First-principles data

Q: What does DFT (PBEsol) give for a (100) film of Y2GaSi2 (about 8 Å thick (on the ordered crystal's own axes), with Tb for the outermost Y)?
A: The work function Φ is 3.54 eV.

Task: estimate the r2SCAN meta-GGA result for the (100) facet of NiAu2In (#139) (4.0 Å slab).
Answer: work function Φ 4.48 eV

Task: estimate the r2SCAN+rVV10+SOC result for the (010) facet of W7Ag (#65) (6.6 Å slab).
Answer: work function Φ 4.92 eV

Q: What does DFT-LDA give for the (100) surface of BaIr2As2 (I4/mmm) (4.0 Å film)?
A: The work function Φ is 4.57 eV.

Task: estimate the r2SCAN meta-GGA result for the (100) facet of Mg4Ag3 (#139) (6.6 Å slab).
Answer: work function Φ 3.37 eV

Task: estimate the r2SCAN meta-GGA result for the (001) facet of Y5AsSb4 (#139) (15.1 Å slab).
Answer: work function Φ 4.05 eV

Task: estimate the vdW-DF-cx result for the (010) facet of FeCo6Ga3 (#11) (4.0 Å slab).
Answer: work function Φ 4.64 eV

Q: What does PBEsol+SOC give for the (110) surface of FeN4 (P-1) (3.6 Å film)?
A: The work function Φ is 5.05 eV.

Q: What does DFT (PBEsol) give for the (001) facet of TaNbWMo3 (#11) (8.5 Å slab)?
A: The work function Φ is 4.19 eV.

Task: estimate the BEEF-vdW result for the (001) facet of LaAlGe2 (#63) (11.8 Å slab).
Answer: work function Φ 3.81 eV

Q: What does DFT (PBEsol) give for the (101) surface of Nb4GaSb2 (I4/mcm) (8.9 Å film)?
A: The work function Φ is 4.14 eV.

Q: What does HSE06 hybrid DFT give for the (001) surface of Ti5TaRu6 (Immm) (13.0 Å film)?
A: The work function Φ is 4.60 eV.

Q: What does HSE06 hybrid DFT give for a slab model of the (110) surface of La2AgCu (approx. thickness 8 Å, Au instead of the outermost Ag)?
A: The work function Φ is 2.92 eV.

Q: What does AM05 give for a slab model of the (010) surface of Ag3O4 (approx. thickness 9 Å, N instead of the outermost O)?
A: The work function Φ is 5.40 eV.

Task: estimate the HSEsol result for the (100) facet of Zr3SiN (#63) (5.1 Å slab).
Answer: work function Φ 3.32 eV

Task: estimate the HSE06 hybrid DFT result for the (110) facet of YAgCu (#107) (10.0 Å slab).
Answer: work function Φ 3.53 eV